DFT results

According to vdW-DF2, Ag3Sb (space group P-6m2, no. 187) ((0001) plane strained biaxially by +2%) has an E_strain of 2.955 meV per atom and a half-trace of the in-plane stress tensor (compression negative) of 0.972 GPa. According to rVV10, Ge2C3 (space group R-3m, no. 166) has an average volume per atom of 11.6 Å^3/atom. At the r²SCAN level, Sr2LaRuO6 (space group R-3, no. 148) shows a total magnetic moment per atom of 0.30 μB per atom. At the PBEsol+D3(BJ) level, ordered In0.75Ga0.25Se (space group P3m1, no. 156) (remark: doubtful: it includes the strain energy of another functional's geometry) shows an E_form of -0.46 eV atom⁻¹.